First-principles data

With PBEsol, we obtain for Si: silicon with 2 Pt and 2 H added, in charge state −2, structure 05c96a a ΔE vs. initial structure of -0.37 eV.